Simulation summary

formula; space group; system; method; remark; result; experiment
HfN; P63/mmc; (10-10) surface, 8.1 Å film; r2SCAN meta-GGA; -; density of electronic states g(E) within roughly 0.2 eV on either side of the Fermi level 0.320 states/eV per atom; -
CsO3Cl; R3m; (11-20) surface, 12.7 Å film; AM05; -; E_vac − E_VBM 6.18 eV; -
reidite (zirconium(IV) silicate); I41/a, tetragonal; Au replacing Zr, site fraction 1/8; r2SCAN+D3(BJ); -; ΔE_sub 14.64 eV; -
NbMoNi2Al4; P-4m2, tetragonal; neutral Al-site vacancy (next to 4 Al, 4 Nb and 4 Ni), 32-atom supercell; r2SCAN meta-GGA; -; density of electronic states g(E) within roughly 0.4 eV on either side of the Fermi level 0.784 states/eV per atom; -
Ti2PtPd; Cmmm, orthorhombic; -; DFT (PBEsol); -; density of electronic states g(E) within roughly 0.4 eV on either side of the Fermi level 1.062 states/eV per atom; -
Hf5TaFe4; P4/mmm; (101) surface, 9.2 Å film; DFT (PBEsol); -; calculated bandgap energy 0.00 eV; -
TaTcIrAl; F-43m; (110) surface, 6.5 Å film; DFT-LDA; doubtful: it includes the strain energy of another functional's geometry; surface energy per unit area 2.98 J m-2; -
Ba2MgAu; -; (110)-oriented film, ca. 8 Å thick, in the ordered crystal's own setting, outermost Au sites occupied by Ag; DFT-LDA; -; work function 2.71 eV; -
Ca3ZrPd4; P4/mmm, tetragonal; (110) facet, slab thickness = 7.2 Å; HISS; doubtful: it includes the strain energy of another functional's geometry; surface energy per unit area 0.85 J m-2; -
La3Cu4P4O2; I4/mmm; -; r2SCAN meta-GGA; -; "a-axis length 4.040 Å; c 26.93 Å; volumetric mass density 6.249 g/cm^3; average nearest-neighbor distance 2.390 Å; minimum atomic pair distance r_min 2.257 Å"; a = 4.033, c = 26.765 Å (X-ray diffraction)
HfZr3C2N2; C2/m, monoclinic; -; HISS; -; calculated bandgap energy 0.00 eV; -
FrK2H3; P-3m1, trigonal; (11-20) facet, slab thickness = 8.3 Å; HSE06 hybrid DFT; -; "slab thickness d between the centres of the outermost atoms 7.015 Å; minimum atomic pair distance r_min 2.676 Å"; -
Cs3Cl2Br; P-3m1, trigonal; (11-20) facet, slab thickness = 12.4 Å; HISS; doubtful: it includes the strain energy of another functional's geometry; surface energy per unit area 0.19 J m-2; -
HfNb2P; Cmcm; Ti substituting for Hf, 1 in 6; HSE06 hybrid DFT; -; ΔE_sub 0.43 eV; -
Ti7C2N5; R-3m, rhombohedral; O replacing N (site 2 of 3), 6.67% O doping; DFT (PBEsol); -; density of electronic states g(E) within roughly 0.4 eV on either side of the Fermi level 0.346 states/eV per atom; -
ordered In0.6Al0.4P; C2, monoclinic; -; MS0; doubtful: it includes the strain energy of another functional's geometry; formation enthalpy -0.47 eV per atom; -
WRu2Zn; P4/mmm; -; r2SCAN meta-GGA; -; "density of electronic states g(E) within roughly 0.2 eV on either side of the Fermi level 0.481 states/eV per atom; ⟨vF⟩ 4.065 10⁵ m/s"; -
δ′-Ti2N; I41/amd; -; HISS; -; density of electronic states g(E) within roughly 0.4 eV on either side of the Fermi level 0.306 states/eV per atom; -
LaAg2Al2; I4/mmm, tetragonal; (100) facet, slab thickness = 6.7 Å; HSE12s; -; calculated bandgap energy 0.00 eV; -
LaPtSbO6; P312, trigonal; neutral Pt-site vacancy, 54-atom supercell; DFT (PBEsol); -; "total spin moment ms of the cell 4 μB; largest on-site spin moment 0.331 μB"; -
CdP2; Pna21; Pb substituting for P (site 2 of 2), 1 in 16; SevenNet-0+D3(BJ) (machine-learned potential); -; ΔE_sub 1.29 eV; -
Sc6ZnTe2; P-62m, hexagonal; Hf replacing Sc (12-fold site), site fraction 1/18; r2SCAN meta-GGA; -; ΔE_sub 0.34 eV; -
ordered VSe0.75S0.25; Pm, monoclinic; -; PET-OMat-S (machine-learned potential); -; "G_VRH 55.55 GPa; E_VRH 135.6 GPa; Γ-point frequency of the computational cell's topmost phonon branch 353.2 cm^-1; mixing enthalpy with respect to Pnma VS and Pnma VSe 11.11 meV atom⁻¹; Poisson's ratio νH in the Hill approximation 0.221; polycrystalline longitudinal elastic wave velocity vl 4.944 km/s"; -
LuAg4; I4/m, tetragonal; (110) facet, slab thickness = 9.4 Å; vdW-DF; -; work function 4.04 eV; -